DFT results

hexagonal La₂O₃, hydrogen incorporated on the oxygen sublattice, Wyckoff position 1a, coordinated by 6 La and 6 O at 2.94 Å on average, most favourable growth limit, μ_H − μ_H(element) = -1.09 eV and μ_O − μ_O(element) = -6.12 eV by r2SCAN with HSE06 band edges (remark: a lower state may be missing; not checked against measurements) => formation energy with Fermi level at valence band top (charge +1) -3.99 eV, formation energy with Fermi level in mid gap -1.34 eV
rhombohedral AlF₃, yttrium incorporated on the aluminum sublattice, at the chemical-potential limit giving the lowest formation energy, Δμ(Y) = -2.47 eV, Δμ(Al) = 0 eV (elemental references) by r2SCAN with HSE06 band edges (remark: not converged with the cell's size; not checked against measurements) => formation energy with Fermi level at valence band top (charge 0) 1.57 eV, formation energy with Fermi level in mid gap 1.57 eV
zincblende InAs, potassium interstitial, under the most favourable growth conditions for the dopant, Δμ_K = -0.99 eV relative to the elemental phase by r2SCAN+rVV10 with HSE06 band edges + a hydrogenic model with r2SCAN's band mass (remark: a lower state may be missing; not checked against measurements) => formation energy with Fermi level at valence band top (charge 0) 1.67 eV
InAl7N8 (space group Cm), Mg on In's site, an ordered alloy, with chemical potentials relative to the elements of -1.4 eV for Mg and 0 eV for In by r2SCAN with HSE06 band edges (remark: not checked against measurements) => formation energy with Fermi level at valence band top (charge -1) 2.24 eV, formation energy with Fermi level in mid gap -0.02 eV
ZnTe (space group F-43m), Ru on Zn's site, in the growth that favours it most, with chemical potentials relative to the elements of 0 eV for Ru and -0.45 eV for Zn by r2SCAN+rVV10 with HSE06 band edges (remark: not checked against measurements) => formation energy with Fermi level at valence band top (charge +2) 1.61 eV, formation energy with Fermi level at valence band top (charge +1) 1.80 eV, formation energy with Fermi level at valence band top (charge 0) 2.48 eV, formation energy with Fermi level at valence band top (charge -1) 3.62 eV, formation energy with Fermi level at valence band top (charge -2) 6.15 eV, formation energy with Fermi level in mid gap 2.46 eV
zinc-blende AlAs (space group F-43m), interstitial Pd, in the growth that favours it most, with chemical potentials relative to the elements of -0.75 eV for Pd by r2SCAN with HSE06 band edges (remark: a lower state may be missing; not checked against measurements) => formation energy with Fermi level at valence band top (charge +2) 1.40 eV, formation energy with Fermi level at valence band top (charge +1) 1.31 eV, formation energy with Fermi level at valence band top (charge 0) 1.66 eV, formation energy with Fermi level in mid gap 1.66 eV
zincblende InSb (space group No. 216), arsenic incorporated on the indium sublattice, at the chemical-potential limit giving the lowest formation energy, Δμ(As) = -0.32 eV, Δμ(In) = -0.41 eV (elemental references) by r2SCAN+rVV10 with HSE06 band edges (remark: an unsure finite-size correction; a lower state may be missing; not checked against measurements) => formation energy with Fermi level at valence band top (charge +2) 1.25 eV, formation energy with Fermi level at valence band top (charge +1) 1.26 eV, formation energy with Fermi level in mid gap 1.44 eV
ordered Hf₀.₅Zr₀.₅O₂ (space group No. 65), aluminum incorporated on the hafnium sublattice, at the chemical-potential limit giving the lowest formation energy, Δμ(Al) = -6.62 eV, Δμ(Hf) = -9.21 eV (elemental references) by r2SCAN with HSE06 band edges (remark: the host itself is unstable; the chemical potentials are unsure; not checked against measurements) => formation energy with Fermi level at valence band top (charge +2) 1.54 eV, formation energy with Fermi level at valence band top (charge -1) 3.23 eV, formation energy with Fermi level in mid gap 0.58 eV
alpha-Si₃N₄ (space group No. 159), arsenic incorporated on the nitrogen sublattice, at the 6c position, 3 × Si at ⟨d⟩ = 1.73 Å, under the growth limit most favourable to the dopant (Δμ_As = -0.09 eV, Δμ_N = -2.11 eV, zero = pure element) by r2SCAN with HSE06 band edges (remark: not converged with the cell's size; not checked against measurements) => formation energy with Fermi level at valence band top (charge +2) 1.90 eV, formation energy with Fermi level at valence band top (charge +1) 2.80 eV, formation energy with Fermi level at valence band top (charge 0) 4.16 eV, formation energy with Fermi level at valence band top (charge -1) 9.41 eV, formation energy with Fermi level at valence band top (charge -2) 14.18 eV, formation energy with Fermi level in mid gap 4.16 eV
cubic BAs, chlorine incorporated on the arsenic sublattice, at the chemical-potential limit giving the lowest formation energy, Δμ(Cl) = -1.41 eV, Δμ(As) = 0 eV (elemental references) by r2SCAN with HSE06 band edges (remark: a lower state may be missing; not checked against measurements) => formation energy with Fermi level at valence band top (charge 0) 5.52 eV, formation energy with Fermi level in mid gap 5.52 eV
C40 MoSi₂, cobalt interstitial, under the most favourable growth conditions for the dopant, Δμ_Co = -0.5 eV relative to the elemental phase by r2SCAN with HSE06 band edges (remark: an unsure finite-size correction; a lower state may be missing; not checked against measurements) => formation energy with Fermi level at valence band top (charge -1) 2.79 eV, formation energy with Fermi level in mid gap 2.53 eV
tetragonal PbTiO₃ (space group No. 99), fluorine interstitial, atoms exchanged with reservoirs of the pure elements by HSE06 (remark: a lower state may be missing; the guest may have taken a host atom's site; not checked against measurements) => formation energy with Fermi level at valence band top (charge +1) -1.06 eV
h-BN (space group No. 194), beryllium incorporated on the boron sublattice, at the chemical-potential limit giving the lowest formation energy, Δμ(Be) = -1.41 eV, Δμ(B) = -1.77 eV (elemental references) by r2SCAN+rVV10 with HSE06 band edges + a polaron self-interaction correction (remark: not checked against measurements) => formation energy with Fermi level at valence band top (charge 0) 3.01 eV
4H-SiC, molybdenum incorporated on the silicon sublattice, Wyckoff 2a site with 4 C neighbours, mean distance 1.88 Å, under the most favourable growth conditions, Δμ_Mo = -0.3 eV and Δμ_Si = -0.57 eV relative to the elemental phases by r2SCAN with HSE06 band edges (remark: not checked against measurements) => formation energy with Fermi level at valence band top (charge +2) 1.37 eV, formation energy with Fermi level at valence band top (charge +1) 2.17 eV, formation energy with Fermi level at valence band top (charge 0) 3.54 eV, formation energy with Fermi level at valence band top (charge -1) 6.74 eV, formation energy with Fermi level at valence band top (charge -2) 10.52 eV, formation energy with Fermi level in mid gap 3.54 eV
trigonal Te, molybdenum interstitial, under the most favourable growth conditions for the dopant, Δμ_Mo = -0.92 eV relative to the elemental phase by r2SCAN+rVV10 with HSE06 band edges (remark: an unsure finite-size correction; a lower state may be missing; not checked against measurements) => formation energy with Fermi level at valence band top (charge +3) 2.11 eV, formation energy with Fermi level at valence band top (charge +2) 2.17 eV, formation energy with Fermi level at valence band top (charge +1) 2.44 eV, formation energy with Fermi level at valence band top (charge 0) 2.80 eV, formation energy with Fermi level at valence band top (charge -1) 3.47 eV, formation energy with Fermi level at valence band top (charge -2) 4.05 eV
wurtzite BeO (space group No. 186), sulfur incorporated on the oxygen sublattice, at the chemical-potential limit giving the lowest formation energy, Δμ(S) = 0 eV, Δμ(O) = -3.51 eV (elemental references) by r2SCAN with HSE06 band edges (remark: not checked against measurements) => formation energy with Fermi level at valence band top (charge +2) -0.06 eV, formation energy with Fermi level at valence band top (charge +1) 1.33 eV, formation energy with Fermi level at valence band top (charge 0) 3.13 eV, formation energy with Fermi level at valence band top (charge -1) 12.39 eV, formation energy with Fermi level at valence band top (charge -2) 21.34 eV, formation energy with Fermi level in mid gap 3.13 eV
zincblende GaP (space group No. 216), tungsten interstitial, under the most favourable growth conditions for the dopant, Δμ_W = 0 eV relative to the elemental phase by r2SCAN with HSE06 band edges (remark: a lower state may be missing; the defect may not keep this charge in a larger cell; not checked against measurements) => formation energy with Fermi level at valence band top (charge -1) 7.60 eV
gamma-InSe (space group No. 160), carbon incorporated on the selenium sublattice, Wyckoff 3a site with 3 In neighbours, mean distance 2.65 Å, under the most favourable growth conditions, Δμ_C = 0 eV and Δμ_Se = -1.31 eV relative to the elemental phases by r2SCAN+rVV10 with HSE06 band edges (remark: not checked against measurements) => formation energy with Fermi level at valence band top (charge 0) 3.90 eV, formation energy with Fermi level at valence band top (charge -1) 4.21 eV, formation energy with Fermi level at valence band top (charge -2) 5.80 eV, formation energy with Fermi level in mid gap 3.63 eV
tetragonal rutile SnO₂, potassium incorporated on the tin sublattice, at the chemical-potential limit giving the lowest formation energy, Δμ(K) = -2.36 eV, Δμ(Sn) = -3.41 eV (elemental references) by r2SCAN with HSE06 band edges + a polaron self-interaction correction (remark: not checked against measurements) => formation energy with Fermi level at valence band top (charge -2) 11.30 eV, formation energy with Fermi level in mid gap 8.45 eV
β-Ga₂O₃, phosphorus incorporated on the gallium sublattice, 4i lattice site bonded to 4 O, mean bond length 1.85 Å, best-case growth environment, elemental-referenced chemical potentials of -0.64 eV (P) and -0.41 eV (Ga) by r2SCAN with HSE06 band edges + a hydrogenic model with r2SCAN's band mass (remark: not checked against measurements) => formation energy with Fermi level at valence band top (charge +1) -1.63 eV, formation energy with Fermi level at valence band top (charge 0) 2.53 eV
ordered Ge₀.₂₅Si₀.₇₅ (space group No. 115), manganese interstitial, ordered alloy, at the chemical-potential limit that minimizes the defect formation energy, μ_Mn = -0.83 eV referenced to the element by r2SCAN with HSE06 band edges (remark: a lower state may be missing; not converged with the cell's size; not checked against measurements) => formation energy with Fermi level at valence band top (charge -1) 3.71 eV
rutile MgF₂, aluminum incorporated on the magnesium sublattice, at the chemical-potential limit giving the lowest formation energy, Δμ(Al) = 0 eV, Δμ(Mg) = -1.19 eV (elemental references) by r2SCAN with HSE06 band edges (remark: not checked against measurements) => formation energy with Fermi level at valence band top (charge +1) -6.29 eV, formation energy with Fermi level at valence band top (charge -1) 12.22 eV, formation energy with Fermi level in mid gap -1.55 eV
2H-WSe₂, hydrogen incorporated on the selenium sublattice, at the chemical-potential limit giving the lowest formation energy, Δμ(H) = -0.71 eV, Δμ(Se) = -0.92 eV (elemental references) by r2SCAN+rVV10 with HSE06 band edges (remark: not checked against measurements) => formation energy with Fermi level at valence band top (charge +1) 2.11 eV, formation energy with Fermi level at valence band top (charge 0) 2.58 eV, formation energy with Fermi level at valence band top (charge -1) 3.61 eV, formation energy with Fermi level in mid gap 2.58 eV
inverse spinel Zn₂SnO₄ (space group No. 91), silver incorporated on the tin sublattice, at the chemical-potential limit giving the lowest formation energy, Δμ(Ag) = 0 eV, Δμ(Sn) = -3.41 eV (elemental references) by r2SCAN with HSE06 band edges (remark: an unsure finite-size correction; not checked against measurements) => formation energy with Fermi level at valence band top (charge -3) 11.72 eV
t-ZrO₂, nickel interstitial, under the most favourable growth conditions for the dopant, Δμ_Ni = 0 eV relative to the elemental phase by r2SCAN with HSE06 band edges (remark: a lower state may be missing; not checked against measurements) => formation energy with Fermi level at valence band top (charge +3) -5.32 eV, formation energy with Fermi level at valence band top (charge +2) -3.64 eV, formation energy with Fermi level at valence band top (charge +1) -0.17 eV, formation energy with Fermi level at valence band top (charge 0) 4.12 eV, formation energy with Fermi level in mid gap 2.07 eV
wurtzite GaN (space group No. 186), hafnium incorporated on the gallium sublattice, at the chemical-potential limit giving the lowest formation energy, Δμ(Hf) = -2.63 eV, Δμ(Ga) = 0 eV (elemental references) by r2SCAN with HSE06 band edges (remark: not checked against measurements) => formation energy with Fermi level at valence band top (charge +1) -1.14 eV, formation energy with Fermi level in mid gap 0.47 eV
B4C (space group Cm), O on C's site, on the 2a site with 4 B neighbours at a mean 1.56 Å, in the growth that favours it most, with chemical potentials relative to the elements of -4.32 eV for O and 0 eV for C by r2SCAN with HSE06 band edges (remark: not checked against measurements) => formation energy with Fermi level at valence band top (charge +2) 1.66 eV, formation energy with Fermi level at valence band top (charge +1) 2.62 eV, formation energy with Fermi level at valence band top (charge 0) 2.77 eV, formation energy with Fermi level at valence band top (charge -2) 10.58 eV, formation energy with Fermi level in mid gap 2.77 eV
diamond cubic Si (space group No. 227), copper at a substitutional site, at the chemical-potential limit giving the lowest formation energy, Δμ(Cu) = -0.1 eV, Δμ(Si) = 0 eV (elemental references) by r2SCAN with HSE06 band edges (remark: the defect may not keep this charge in a larger cell; an unsure finite-size correction; not checked against measurements) => formation energy with Fermi level at valence band top (charge -3) 5.90 eV
alpha-Al2O3 (space group R-3c), C on O's site, in the growth that favours it most, with chemical potentials relative to the elements of 0 eV for C and -5.24 eV for O by r2SCAN with HSE06 band edges (remark: not checked against measurements) => formation energy with Fermi level at valence band top (charge +2) -0.74 eV, formation energy with Fermi level at valence band top (charge +1) 1.95 eV, formation energy with Fermi level at valence band top (charge 0) 4.67 eV, formation energy with Fermi level at valence band top (charge -1) 8.60 eV, formation energy with Fermi level at valence band top (charge -2) 14.44 eV, formation energy with Fermi level in mid gap 4.54 eV
cubic SrTiO₃, antimony incorporated on the strontium sublattice, at the chemical-potential limit giving the lowest formation energy, Δμ(Sb) = 0 eV, Δμ(Sr) = -4.91 eV (elemental references) by r2SCAN with HSE06 band edges (remark: not checked against measurements) => formation energy with Fermi level at valence band top (charge +3) -4.94 eV, formation energy with Fermi level at valence band top (charge +2) -3.12 eV, formation energy with Fermi level at valence band top (charge +1) -2.02 eV, formation energy with Fermi level in mid gap -0.35 eV
ZnInGaO₄ (space group No. 160), iron interstitial, under the most favourable growth conditions for the dopant, Δμ_Fe = 0 eV relative to the elemental phase by r2SCAN with HSE06 band edges (remark: a lower state may be missing; not checked against measurements) => formation energy with Fermi level at valence band top (charge +2) -2.76 eV, formation energy with Fermi level at valence band top (charge +1) 0.14 eV
MgO (space group No. 225), manganese interstitial, atoms exchanged with reservoirs of the pure elements by HSE06 (remark: a lower state may be missing; the guest may have taken a host atom's site; a hybrid suits this metal reservoir poorly; not checked against measurements) => formation energy with Fermi level at valence band top (charge +4) -0.97 eV